Computed values

* Mn on the Sc site at the Σ11 (113)[1-10] symmetric tilt GB in L1_2 Al3Sc, solute coverage 0.9 atoms/nm²: PBEsol magnetic moment of the Mn solute 2.73 μB